compound & space group & case & theory & remark & result \\
\hline
orthorhombic Sc2Zr2SiGe3As4 & Fmm2 & - & DFT-LDA & doubtful: it includes the strain energy of another functional's geometry & ΔH_f -0.74 eV atom⁻¹ \\
monoclinic Ag2AuTeSe3Br & Cm & - & SCAN & doubtful & orientationally averaged effective hole mass (harmonic average) 0.241 m_e \\
rhombohedral Zn2BiS & R-3m & - & r²SCAN+rVV10 & - & N(E) within ~0.2 eV of E_F 0.234 states/eV per atom; Fermi velocity averaged over the Fermi surface 9.115 10⁵ m/s \\
cubic V3In & Pm-3n & under an applied pressure of 6 GPa & r2SCAN meta-GGA & without LO-TO splitting & maximum zone-center phonon frequency (no LO-TO splitting) 263 cm^-1 \\
TiZr3Nb2N6 & P-6m2 & - & r²SCAN+SOC & - & mean atomic volume 11.1 Å³ per atom \\
trigonal IrPt2 & P-3m1 & - & optB88-vdW & - & mean atomic volume 15.4 Å³ per atom \\
trigonal TiVN & P3m1 & - & DFT (PBEsol) & - & mean atomic volume 11.1 Å³ per atom \\
tetragonal YInAl2N4 & I-4 & - & B3PW91 & - & mean atomic volume 13.2 Å³ per atom \\
Cs4Cu4Te3Se & Cm & -4.5% uniaxial strain along [100], other dimensions held & PET-OMAD-S (machine-learned potential) & - & strain energy per atom 5.682 meV/atom; σ_uniaxial (tensile > 0) -1.064 GPa \\
ZnZr2N & R3m & - & DFT (PBEsol) & - & bulk elastic modulus 134 GPa \\
K2MgSnS4 & I-42m & - & r2SCAN meta-GGA & - & orientationally averaged effective hole mass (harmonic average) 1.056 m_e \\
tetragonal Nd2BiO2 & I4/mmm & - & HSE06 hybrid DFT & - & magnetic moment per atom 1.26 μB per atom \\
CoPt3 & Pm-3m & -1.5% biaxial strain in the (001) plane & r2SCAN meta-GGA & - & lowest zone-centre optic mode frequency (negative when imaginary) 109.9 cm^-1 \\
rhombohedral Sn2Cd2ZnTe5 & R3m & - & r2SCAN meta-GGA & - & mean atomic volume 37.7 Å³ per atom \\
hexagonal PdAgN2 & P63/mmc & - & HSE06 hybrid DFT & - & N(E) within ~0.2 eV of E_F 0.674 states/eV per atom; C11 151.1 GPa; C12 202.2 GPa; C13 117.9 GPa; C33 361.1 GPa; C44 30.18 GPa \\
NaSr2InI2Br4 & P1 & - & r2SCAN meta-GGA & - & lowest zone-centre optic mode frequency (negative when imaginary) 25.67 cm^-1; average electronic part of the relative permittivity 3.251; mean long-wavelength refractive index 1.803 \\